First-principles data

* Al8SbAs7 [F-43m], Nb replacing Al (Nb_{Al}), an ordered alloy, on the 16e site with 4 As neighbours at a mean 2.48 Å: r2SCAN meta-GGA distance from the Nb atom to its nearest neighbour, As (charge +2) 2.50 Å, displacement of the Nb atom from the lattice site (charge +2) 0.07 Å, distance from the Nb atom to its nearest neighbour, As (charge +1) 2.55 Å, displacement of the Nb atom from the lattice site (charge +1) 0.05 Å, distance from the Nb atom to its nearest neighbour, As (charge 0) 2.58 Å, displacement of the Nb atom from the lattice site (charge 0) 0.02 Å
* CuAu-ordered GaAlAs2 [P-4m2], Nb on Ga's site, an ordered alloy: DD-RSH-CAM distance from the Nb atom to its nearest neighbour, As (charge +2) 2.48 Å, displacement of the Nb atom from the lattice site (charge +2) 0.05 Å, distance from the Nb atom to its nearest neighbour, As (charge +1) 2.51 Å, displacement of the Nb atom from the lattice site (charge +1) 0.03 Å, distance from the Nb atom to its nearest neighbour, As (charge 0) 2.52 Å, displacement of the Nb atom from the lattice site (charge 0) 0.02 Å
* luzonite Ga3AlAs4 [P-43m], Nb on Ga's site, an ordered alloy: DD-RSH-CAM distance from the Nb atom to its nearest neighbour, As (charge +1) 2.49 Å, displacement of the Nb atom from the lattice site (charge +1) 0.03 Å, distance from the Nb atom to its nearest neighbour, As (charge 0) 2.53 Å, displacement of the Nb atom from the lattice site (charge 0) 0.01 Å